{"compound": "surface-hydroxylated m-HfO2(-111) (2.3 OH_t and 2.3 OH_br per nm²)", "system": "surface Hf atom (bonded to 6 O, and to O of the adsorbate; 1.9 Å below the adsorbate-free surface's top heavy atom; one of 4 alike) beside intact adsorbed Cr(CO)6, adsorbed at an areal density of 0.76/nm²", "method": "r2SCAN ΔSCF on r2SCAN+rVV10 geometries", "remark": "its lab check passed, but had no case like this; a bond of the surface opens; less sure for a transition metal in a compound", "Hf 4f7/2 core-level shift excluding final-state screening, relative to the same line of the substrate [eV]": 0.05}